Computed values

A-lanthanum sesquioxide, N_{O}-Va_{O} associate, -1 charge state, O sites with CN = 4 and CN = 6, Cs symmetry by PBEsol at r²SCAN's lattice => mean N–La distance (defect N to 4 La neighbours) 2.344 Å